| compound | method | remark | C-Si bond length within the adsorbate [Å] | longest Si-I bond length within the adsorbate [Å] |
|---|---|---|---|---|
| Si-terminated CoSi2(111) slab with adsorbed cyclo[C(CH2CH3)(SiI2)CHCHCHCH] | rev-vdW-DF2 | some starts fell apart, so it may be short-lived | 1.96 | 2.69 |